Simulation summary

compound	symmetry	theory	result
trigonal Hg9Te8	No. 156	r2SCAN meta-GGA	cell volume per atom 35 Å³ per atom
Cs2CoCrS4	C2/m	r2SCAN+rVV10	magnetization M 0.0 μB/atom
triclinic C8N4S8	No. 2	r2SCAN+D4	ρ 1.85 g/cc; formation energy ΔEcp relative to the most competing phases 444 meV/atom
orthorhombic Cs2NiP2	No. 63	r2SCAN meta-GGA	ρ 4.26 g/cc; formation energy ΔEcp relative to the most competing phases -44 meV/atom; atomisation energy per atom 3.15 eV per atom
orthorhombic LuYO2I2	No. 51	HSE06 hybrid DFT	calculated minimum direct energy gap 4.48 eV
Ti2Cu3	P4/nmm	r2SCAN meta-GGA	magnetization M 0.0 μB/atom
monoclinic Sr2ZnWO6 (strontium zinc tungstate)	No. 12	HSEsol	calculated bandgap 4.6 eV
orthorhombic Pb2MgF6	No. 42	r2SCAN meta-GGA	cell volume per atom 14 Å³ per atom